Calculated properties

Calculations on Hf-site La next to Hf-site Mg (LaHf–MgHf) in HfZrO4 (HZO) (Pc, monoclinic) (polar orthorhombic phase, Hf and Zr in alternate (001) planes, charge 0, spin 1/2, about C1 symmetry, nucleus: Zr with 7 O at 2.04 to 2.30 Å, 2.1 Å from the atom with the most spin) with r2SCAN on HSE06 geometries (remark: a lower, rearranged state exists; the isotropic part lacks core polarization; in a test radical the isotropic part was over 25% off the all-electron value) yield a ⁹¹Zr anisotropic hyperfine coupling constant b (A∥ = a + 2b) of 0.52 MHz.